HSE06+SOC gives hole transport in Ag$_{6}$GeO$_{4}$(SO$_{4}$) in I4$_{1}$/amd, no. 141 an absolute Seebeck coefficient S(T = 300 K) at doping level N = 1e+18 cm⁻³ of 535 μV K⁻¹, an absolute Seebeck coefficient S(T = 300 K) at doping level N = 1e+19 cm⁻³ of 337 μV K⁻¹, an absolute Seebeck coefficient S(T = 300 K) at doping level N = 1e+20 cm⁻³ of 152 μV K⁻¹ and an absolute Seebeck coefficient S(T = 300 K) at doping level N = 1e+21 cm⁻³ of 31 μV K⁻¹.

r2SCAN meta-GGA predicts that Sr$_{2}$YGaS$_{5}$ in Cmc2$_{1}$, no. 36 has an average Sr vibrational frequency ω$_{av}$ of 109 cm⁻¹, an average Y vibrational frequency ω$_{av}$ of 152 cm⁻¹, an average Ga vibrational frequency ω$_{av}$ of 175 cm⁻¹ and an average S vibrational frequency ω$_{av}$ of 227 cm⁻¹.

HSE06+SOC predicts that hole transport in YCu$_{4}$In in F$\bar{4}$3m, no. 216 has an absolute Seebeck coefficient S(T = 900 K) at doping level N = 1e+18 cm⁻³ of 19 μV K⁻¹, an absolute Seebeck coefficient S(T = 900 K) at doping level N = 1e+19 cm⁻³ of 25 μV K⁻¹, an absolute Seebeck coefficient S(T = 900 K) at doping level N = 1e+20 cm⁻³ of 82 μV K⁻¹ and an absolute Seebeck coefficient S(T = 900 K) at doping level N = 1e+21 cm⁻³ of 173 μV K⁻¹.

r2SCAN meta-GGA predicts that Pb$_{2}$OF$_{2}$ in P4$_{2}$/nmc, no. 137 has a hull distance of 0.0 meV per atom, an atomization energy per atom of 4.09 eV/atom, a ρ of 8.08 g cm⁻³ and a formation energy per atom including spin-orbit coupling of -1.925 eV/atom. Experiment gives it a density of 8.16 g/cm³ (single crystal, measured density).

r²SCAN+rVV10 gives germanium disulfide in Ibam, no. 72 (at 300 K) a cubic anharmonic force as a percentage of the harmonic force at classical thermal displacements of 16, a % of heat-carrying phonon scattering from 4ph processes of 23 and a coherences' conductivity κ$_{C}$ as a percentage of total lattice thermal conductivity of 2.

r2SCAN meta-GGA gives indium oxyhydroxide in Pmn2$_{1}$, no. 31 a u$_{rms}$(H) along a at 298 K of 0.139 angstrom, an rms vibrational amplitude of H in the b direction at 298 K of 0.121 angstrom and a H c-axis RMS displacement at 298 K of 0.122 angstrom.

HSE06+SOC predicts that Ag$_{2}$ZnSiTe$_{4}$ in I$\bar{4}$2m, no. 121 has an undoped Seebeck coefficient at 600 K of -350 μV K⁻¹ and an undoped Seebeck coefficient at 900 K of -232 μV K⁻¹.

r²SCAN+SOC predicts that electrons in wurtzite GaN in P63mc has an absolute Seebeck coefficient S(T = 600 K) at doping level N = 1e+18 cm⁻³ of -370 μV K⁻¹, an absolute Seebeck coefficient S(T = 600 K) at doping level N = 1e+19 cm⁻³ of -184 μV K⁻¹ and an absolute Seebeck coefficient S(T = 600 K) at doping level N = 1e+20 cm⁻³ of -58 μV K⁻¹.